amorphous InGaZnO4 cooled from the melt at 270 K/ps, O atom (bonded to 2 In, 1 Ga and 1 Zn at 1.87 to 2.32 Å), pristine structure from quench run 2 by r2SCAN meta-GGA (remark: such values missed their lab check; a learned potential made the glass) → quadrupole coupling C_Q of ¹⁷O 2.57 MHz, field-gradient asymmetry η 0.83